Calculated properties

cubic HfRu(110) on top of rhombohedral RbLaS2(10-14) by r2SCAN+rVV10 (remark: this method failed a lab check: work of separation) => work of separation 1.46 J/m²
amorphous Zr0.6Mg0.4O1.6 on top of GaN by DFT (r2SCAN) (remark: a learned potential made the glass) => insulator density 4.557 g/cm³, insulator's optical permittivity 3.911
Mo(110)/Al-ended V2AlC(0001) stack by r2SCAN+rVV10 (remark: this method failed its lab check) => work of separation 4.70 J/m², work of adhesion (at most twice the metal's surface energy) 4.70 J/m², contact angle 67 degrees
Sc3RuC4 on Ge(111) by DFT (r2SCAN) => interface energy 0.09 J/m²
tetragonal RbN3(001) on cubic Na2Te(111) by r2SCAN+rVV10 with HSE06 band edges => valence offset (film less substrate) -0.58 eV, conduction offset (film less substrate) 2.26 eV
Ir(111) on YOF(0001) (rhombohedral oxyfluoride structure) by r2SCAN+rVV10 (remark: this method failed a lab check: a work of adhesion's change between two substrates) => work of separation 0.55 J/m², work of adhesion (at most twice the metal's surface energy) 0.55 J/m², contact angle 144 degrees
Fd-3m ZrMo2(100) on Fm-3m BaSe(100) by r2SCAN+rVV10 with HSE06 band edges (remark: this method failed a lab check: a barrier's change between two metals on one substrate) => electron barrier 0.31 eV, hole barrier 2.35 eV
AgMg(110)/polar orthorhombic hafnia-structured ZrO2(110) stack by r2SCAN+rVV10 with HSE06 band edges => electron barrier 1.21 eV
Pd(111)/BaO-ended BaZrO3(001) stack by r2SCAN+rVV10 => spacing 2.50 Å
crystalline Mo3AlN4 on an amorphous ZrO2 substrate, with 7 interfacial O atoms per nm² by r2SCAN with HSE06 band edges (remark: a learned potential made the glass; doubtful) => hole barrier 2.887 eV
Ga in place of Si at the interface of SiO2 on Si(111), abrupt model, 1.95×10¹⁴ per cm² by DFT (r2SCAN) (remark: a nearly equal site gives another shift; includes band bending; an idealized interface; this method failed its lab check) => potential step from the dopant (rise of SiO2's bands against Si's) 0.17 eV
InZr on amorphous HfO2 by DFT (r2SCAN) (remark: a learned potential made the glass) => work function of the parted electrode 3.602 eV, unrelaxed work of separation 1.848 J/m²
CaCo on amorphous HfO2 by r2SCAN with HSE06 band edges (remark: a learned potential made the glass; doubtful) => hole barrier 4.624 eV
cubic NiMnSb(110) on top of tetragonal CdSnAs2(110) by r2SCAN+rVV10 (remark: this method failed a lab check: work of separation) => work of separation 1.75 J/m²
TaV2 on AlGaN2(0001) by r2SCAN with HSE06 band edges (remark: this method failed its lab check) => electron barrier 1.86 eV, hole barrier 2.32 eV
P63/mmc Ta4AlC3(0001) on F-43m BP(111)B by r2SCAN+rVV10 (remark: this method failed a lab check: work of separation) => work of separation 4.10 J/m²
InP0.6875As0.3125/In0.4375Al0.25Ga0.3125P0.5625Sb0.4375 heterojunction, strained to InP0.6875As0.3125 (001) by HSE06+SOC => electron barrier from the first layer into the second 0.567 eV, hole barrier from the first layer into the second -0.409 eV, computed first layer's gap 1.007 eV, computed second layer's gap 1.165 eV
ZrSiSe–ML TiS3 interface by r2SCAN+rVV10 with HSE06 band edges (remark: this method failed a lab check: a barrier's change between two contacts, against spectra) => electron barrier 0.367 eV, hole barrier 0.748 eV
rhombohedral Zr3O(10-11) contact to cubic NaCl(100) by r2SCAN+rVV10 with HSE06 band edges (remark: this method failed a lab check: a barrier's change between two metals on one substrate) => electron barrier 1.13 eV, hole barrier 5.55 eV
Al0.0625Ga0.9375As0.0625Sb0.9375/Ga0.5625Al0.4375Sb heterojunction, strained to GaSb (001) by HSE06+SOC => electron barrier from the first layer into the second 0.416 eV, hole barrier from the first layer into the second 0.141 eV, computed first layer's gap 0.563 eV, computed second layer's gap 1.120 eV
hexagonal YSi2(11-20) on top of cubic AlAs(110) by r2SCAN+rVV10 (remark: this method failed a lab check: work of separation) => work of separation 0.66 J/m²
cubic Pt(111) on top of hexagonal Ti3Se4(10-10) by r2SCAN+rVV10 => work of separation 2.36 J/m², shortest distance across 2.36 Å, contact potential 2.06 eV
tetragonal ZrO2(001) on top of cubic Mo(100) by r2SCAN+rVV10 (remark: this method missed its lab check) => static permittivity of the film along the normal 17.5
germanium replacing silicon at the interface between Sc3Si5(11-20) and Si(001), 1.12×10¹⁴ cm⁻² by DFT (r2SCAN) (remark: an idealized interface; this method failed its lab check) => energy relative to the main interface site (in place of Si, in the interior of Si) 0.22 eV, energy relative to the main interface site (in place of Si, in the seventh atomic layer of Si) 0.21 eV, energy relative to the main interface site (in place of Si, in the third atomic layer of Si) 0.19 eV, energy relative to the main interface site (in place of Si, in the first atomic layer of Si) 0.00 eV, energy relative to the main interface site (in place of Si, in the first atomic layer of Sc3Si5) 0.03 eV, energy relative to the main interface site (in place of Si, in the third atomic layer of Sc3Si5) 0.19 eV